compound, space group, case, theory, remark, result
vanadium monocarbide, Fm-3m, "mode I cleavage on (110), stepped fracture surface, lateral cell size 4.14 Å by 5.86 Å", r2SCAN+rVV10 on r2SCAN geometries, not checked against measurements; r2SCAN probably overstates the clean faces' magnetism; the slab has begun to turn into another phase, "relaxed work of separation (both faces together, for the lowest structure found in r2SCAN) 5.22 J/m²"
In-vacancy defect near the interface of pseudomorphically strained In0.5Ga0.5As on InP(001), -, "0.8 Å from interface 1 on the InP side, at a site with 2 As and 2 P nearest neighbours", TASK, one site in one model; a broken-symmetry spin state; the same calculation in HSE06 missed its lab check, effective correlation energy U (charge -2) 0.44 eV
(2×1)-reconstructed Si(100) surface with each dimer atom capped by a single Cl, -, "etch step (*Ge)(*Si)SiCl2 + Cl(g) → (*Ge)SiCl3 + *Si• (Cl• breaking the Si-Si back bond; once the site has reacted with 1 Cl2; Ge in place of one of the site's Si neighbours), in-plane cell area of 1.18 nm²", RPBE//r2SCAN+rVV10, not checked against measurements; includes the strain of a crowded layer; other bonds change too; without the halogen atom's spin-orbit coupling, reaction energy (from the separated reactants to the product) -1.48 eV
an O vacancy near the interface of SiO2 on Si0.5Ge0.5(001) strained to Si, -, "5.7 Å into the amorphous SiO2 from interface 1, total charge 0, reaction: Si-Si + a free H atom → Si• + H-Si, or a bridge of H", LC-ωPBE, one path at one site in one model; not checked against measurements, forward barrier 0.05 eV; reverse barrier 2.33 eV; reaction energy (final less initial state) -2.28 eV
F-terminated m-ZrO2(-111) (18.0 F nm⁻²), -, "ligand transfer F* + SiBr4 → Br* + SiFBr3, which hands Br to a top Zr atom (originally bonded to 5 F and 3 O), cell area 1.33 nm²", RPBE//r2SCAN+rVV10, "r2SCAN+rVV10 missed its lab check on barriers; no saddle was found; the product has a lower form; the starting site has a lower form; the surface is metastable, as it has a lower form", "activation barrier (from the adsorbed state) 0.71 eV; overall barrier (largest rise from any state to a later one, desorption included) 1.44 eV"
aqueous [Ge(C6H4NO2)(OH)3(H2O)], -, "octahedral, singlet, ligand bound by 1 carboxyl O and 1 ring N; ligand, in any protonation state: picolinate", ωB97M-V/SMD//B3LYP-D4 with 12 explicit outer waters, -, total intrinsic atomic orbital charge on the outer waters -0.08 e
HfF4 + SnCl4 → HfClF3 + SnCl3F (gas-phase ligand exchange), -, -, transition-state theory with Eckart tunneling on ωB97M-V//ωB97X-D3(BJ), "not checked against measurements; overstated, as the saddle lies below the reactants", "log10 of the rate constant in cm³ molecule⁻¹ s⁻¹ (100 °C, high-pressure limit) -15.8; log10 of the rate constant in cm³ molecule⁻¹ s⁻¹ (200 °C, high-pressure limit) -14.2; log10 of the rate constant in cm³ molecule⁻¹ s⁻¹ (300 °C, high-pressure limit) -13.6; log10 of the rate constant in cm³ molecule⁻¹ s⁻¹ (400 °C, high-pressure limit) -13.6"
"Ge(100)-(2×1), with one Br on each dimer atom", -, "etch step (*Ge)2(*GeBr)GeBr + F(g) → (*Ge)2GeBrF + *GeBr• (F• breaking the Ge-Ge dimer bond), 1.28 nm² cell", rev-vdW-DF2//r2SCAN+rVV10, r2SCAN+rVV10 missed its lab check on barriers; a barrierless path may exist; any barrier to the etchant's arrival is left out; its electronic state is in doubt; semilocal DFT tends to lower or remove radicals' barriers; the saddle covers only a later part of the step, activation barrier (from the start of the path) 0.34 eV; transition-state energy (relative to the separated reactants) -2.94 eV
gas-phase reaction Rh(CH2CHCH2)(CO)2 + CH3CH2OH → Rh(CH3CH2O)(CO)2 + CH3CHCH2, -, -, transition-state theory with Eckart tunneling on r2SCAN-D4//ωB97X-D3(BJ), the same calculation in ωB97M-V missed its lab check on rates, "log10 of the rate constant in cm³ molecule⁻¹ s⁻¹ (100 °C, high-pressure limit) -19.3; log10 of the rate constant in cm³ molecule⁻¹ s⁻¹ (200 °C, high-pressure limit) -18.3; log10 of the rate constant in cm³ molecule⁻¹ s⁻¹ (300 °C, high-pressure limit) -17.7; log10 of the rate constant in cm³ molecule⁻¹ s⁻¹ (400 °C, high-pressure limit) -17.3"
"polar orthorhombic (space group No. 29) ZrO2 with La on 6.25% of cation sites, compensating V_O on 1.56% and uncompensated V_O on 3.12% of O sites", -, "stress-free, single Zr30La2O61 special quasirandom structure, collective polarization reversal through the nonpolar tetragonal intermediate", r2SCAN+rVV10, not checked against measurements; the tetragonal structure is distorted; the reversed state isn't stable, barrier to reach the tetragonal phase 13.1 meV per formula unit
the gas-phase dissociative ionization e⁻ + Mo(NCMe)2 → Mo(NCMe)⁺ (rearranged) + MeCN + 2 e⁻, -, NCMe: acetonitrile, PBE0-D3(BJ)//ωB97X-D3(BJ), not checked against measurements, thermochemical threshold energy at 0 K 7.49 eV
amorphous oxide with a metal composition of In:Ga:Zn = 4:1:1, -, "In atom (bonded to 5 O; 2.98 Å from the defect) at interstitial H (charge -1; as a hydroxyl; nearest metals In at 2.6 Å, In at 2.7 Å, In at 2.7 Å, In at 3.0 Å and In at 3.1 Å)", LAK on r2SCAN geometries, "such values missed their lab check, which had only other elements; a learned potential made the glass; it may ionize in a larger cell; metals trap two of the electrons, and in HSE06 such forms are almost never as stable as charge +1", quadrupole coupling C_Q of ¹¹⁵In -173 MHz
hafnium diboride, P6/mmm, Ni at the B position, RPBE on r2SCAN geometries, not checked against measurements; may not be converged with the cell's size, solution energy (against bulk Ni and bulk B) 1.82 eV
a shorted capacitor of polar (Pca21) Hf0.5Zr0.5O2 (001) between RuAl(110) electrodes, -, "8 cation planes thick, ordered alloy, CsCl-type RuAl strained to fit the film, abrupt single-domain model, polarization counted from cubic fluorite, with 1 O added for each outermost cation at its top interface, polarized away from the top interface", TASK on r2SCAN+rVV10 geometries, not checked against measurements; an electrode reconstructed, out-of-plane electric field in the film (negative if it opposes the polarization) 0.1 MV/cm
otherwise clean (110)-oriented InAs surface, -, "reaction CH3* + H* → CH4(g) (recombinative desorption) at two top atoms that face each other across a trough (In-CH3 and As-H), surface supercell of 1.57 nm²", rev-vdW-DF2//r2SCAN+rVV10, not checked against measurements, "reaction energy (to the separated products) -0.86 eV; reaction energy (to the adsorbed products, before desorption) -1.01 eV; desorption energy of the gaseous product 0.14 eV"
dinickel silicide, Pnma, "He bound to the Ni vacancy, minimum-energy site among the crystallographically distinct Ni positions", PBEsol on rescaled r2SCAN geometries, not checked against measurements; includes the vacancy's move to another kind of site, log10 of the vacancies per host atom needed to trap half of the He (100 °C) -40.4; log10 of the vacancies per host atom needed to trap half of the He (400 °C) -22.6; log10 of the vacancies per host atom needed to trap half of the He (800 °C) -14.4
substitutional Zr replacing Hf at the monoclinic HfO2 (-111) twin boundary, -, "most stable site, charge 0, one solute atom per 1.32 nm²", r2SCAN, -, shortest Zr-O distance from the solute 2.09 Å; Bader charge of the Zr solute 2.67 e; Voronoi volume of the Zr solute 10.0 Å³
amorphous oxide with a metal composition of In:Ga:Zn = 1:1:4, -, "Zn atom (neighbours O at 1.87, 1.88 and 1.88 Å; nearest metal Zn at 2.99 Å; 2.47 Å from the defect) at an O vacancy (charge +2; the missing O was bonded to 4 Zn; nearest metals Zn at 1.9 Å, Zn at 2.0 Å, Zn at 2.2 Å, Zn at 2.5 Å and Zn at 3.4 Å)", r2SCAN, "not checked against measurements; a learned potential made the glass; includes a lasting rearrangement of the glass; without the cell's charged background, about 0.2 eV higher per unit of positive charge; with the core hole its sign may differ", initial-state Zn 1s binding-energy shift (relative to its element's mean in the defect-free film) 0.93 eV; initial-state Zn 1s binding-energy shift (relative to the same atom without the defect) 1.08 eV
rutile SnO2, P42/mnm, "Bi on Sn's site, net spin 0 μB at charge +1 and 1 μB at charge 0", HISS, this method missed its lab check, transition level above valence band (+1/0) 3.06 eV; transition level below conduction band (+1/0) 0.99 eV
α-quartz silicon dioxide, -, "B–Zr defect pair (B_{Si}–Zr_{Si}), charge 0, spin 1/2, about C1 symmetry, nucleus: O with 1 B at 1.49 Å and 1 Si at 1.64 Å, 2.09 Å from the atom with the most spin", r2SCAN on HSE06 geometries, in a test radical the isotropic part was over 25% off the all-electron value, isotropic ¹⁷O hyperfine coupling a -53.0 MHz; axial ¹⁷O hyperfine coupling b (A∥ = a + 2b) -64.3 MHz
beta-gallium(III) oxide, C2/m, "Ca–vacancy defect pair (Ca_{Ga}–V_{O}), charge -1, on the O site with 3 Ga at 1.84 to 1.94 Å and the Ga site with 6 O at 1.94 to 2.07 Å, atom: O with 2 Ga at 1.80 to 1.90 Å and 1 Ca at 2.20 Å, 2.2 Å from the defect", HSE06 ΔSCF on r2SCAN geometries, such values missed their lab check, core-level O 1s binding-energy shift (relative to the same site in the perfect crystal) -1.02 eV; core-level O 1s binding-energy shift (relative to the mean over O's sites in the perfect crystal) -1.25 eV
first transition state (TS1) along the pathway by which HF breaks the Ge–Si bond of Ge(SiH3)(OH)2-SiH3 (a cluster representing SiGe) in water, -, "2 further explicit waters, etchant at 1 mol/L, direct path with no adduct; at this point: Ge-F forms, Ge-Si breaks and 2 H transfers", B3LYP-D4/C-PCM, -, Ge-Si distance (bond to the leaving group) 3.701 Å; magnitude of the imaginary frequency 45 cm-1; Ge-F distance (forming bond) 1.811 Å; angle between the forming bond and the bond to the leaving group 157 degrees
cristobalite-like germanium diselenide, I-42d, Pt at the Ge position, HSE06, "spin-orbit coupling matters here, and is left out; less sure for a partly filled d or f shell; a lower state may be missing; the host's gap may be too narrow", transition level above valence band (+1/0) 0.17 eV; transition level below conduction band (+1/0) 2.27 eV; transition level above valence band (0/-1) 0.99 eV; transition level below conduction band (0/-1) 1.45 eV
hydrogen interstitial (H_i) in a-In-Sn-Zn-O with In:Sn:Zn = 4:1:1, -, "sample #3, 150 atoms", r2SCAN, a learned potential made the glass; not checked against measurements; the RPA puts such levels lower in energy; the trap may ionise in a larger cell, "transition level below conduction band (+1/-1, between each charge's most stable site) -1.17 eV"